First-principles data

Within r²SCAN+rVV10, the (100) surface of LiZnAsO4 (space group I-4) is found to have an ionisation energy of 8.13 eV.

Within DFT-HSE06, orthorhombic ordered CuTe0.75S0.25 (space group Pmn2_1, #31) is found to have an average volume per atom of 23.3 Å³ per atom.

Within DFT-PBEsol, the (100) monoclinic In2Ga4O9 surface (space group C2/m, #12) is found to have an ionisation energy of 6.76 eV.

triclinic HfZr8Nb7C16 (space group P-1, #2) was studied in DFT-r2SCAN, where its elastic shear modulus equals 197 GPa and its E equals 475 GPa.

Within DFT-r2SCAN, orthorhombic HoAsSe (space group Pnma, #62) is found to have a crystallographic density D_x of 8.03 g/cm^3, a decomposition energy (negative if stable) of -37 meV/atom and a D(E_F) of 0.01 per eV per atom.

A neutral Hg vacancy in MgHg4Te5 (space group I-4) (Hg-rich) was studied in r²SCAN+rVV10, where its ΔE_f equals 1.47 eV.

the (10-12) hexagonal ZrAuAl surface (space group P6_3mc, #186) was studied in DFT-r2SCAN, where its surface energy γ equals 1.70 J/m^2.

Within DFT-r2SCAN, the (110) cubic Fe5Al3 surface (space group Im-3m, #229) is found to have a surface energy γ of 1.91 J/m^2.

Within DFT-r2SCAN, orthorhombic Ca3Pt4ZnAl6 (space group Immm, #71) is found to have a crystallographic density D_x of 7.01 g/cm^3, a decomposition energy (negative if stable) of 40 meV/atom, a cohesive energy E_c of 4.62 eV/atom and a D(E_F) of 0.44 per eV per atom.

The V_Tl[0] defect in hexagonal Ho5Tl4 (space group P6_3/mcm, #193) (at the Tl-rich extreme) was studied in DFT-r2SCAN, where its ΔE_f equals 0.71 eV.

Within HSE06 with spin-orbit coupling where it matters, at 300 K, monoclinic Cu2CdGeTe2S2 (space group C2, #5) is found to have a m*_DOS,h (HSE06) of 0.45 m0.

orthorhombic ScIrGe (space group Pnma, #62) was studied in DFT-r2SCAN, where its heat of formation equals -1.03 eV/atom.